Computed values

According to PET-OMat-S (machine-learned potential), TiSnTaS6 [P3m1] (remark: doubtful: it includes the strain energy of another functional's geometry) has a formation energy from the elements of -0.9 eV per atom.
At the LDA level, RhPSe [P213] shows a formation energy from the elements of -0.7 eV per atom.
At the AM05 level, TaTiRu10 [Imm2, orthorhombic] (remark: doubtful: it includes the strain energy of another functional's geometry) shows a formation energy from the elements of -0.1 eV per atom.
According to PBEsol, Cs2LiRhBr6 [P-3m1, trigonal] has a formation energy from the elements of -1.4 eV per atom.
At the WC level, Ba4SrO5 [I4/m] shows a formation energy from the elements of -2.9 eV per atom.
At the MS-PBEl level, La2TiInO6 [R-3, rhombohedral] (remark: doubtful: it includes the strain energy of another functional's geometry) shows a formation energy from the elements of -2.8 eV per atom.
At the rMS-RPBEl level, AgSc4Zr [P4/mmm] shows a formation energy from the elements of -0.1 eV per atom.
According to HSE06, In3Se [R-3m, rhombohedral] (remark: doubtful: it includes the strain energy of another functional's geometry) has a formation energy from the elements of -0.2 eV per atom.
According to r²SCAN, InAl2AsBi2 [P3m1, trigonal] has a formation energy from the elements of -0.1 eV per atom.
At the HSE06 level, Fr2ScInI6 [Fm-3m] shows a formation energy from the elements of -1.4 eV per atom.
According to PBEsol, CaGeSe2 [Pm, monoclinic] has a formation energy from the elements of -1.1 eV per atom.
According to PBEsol, IrSbSe [Pmn21] has a formation energy from the elements of -0.4 eV per atom.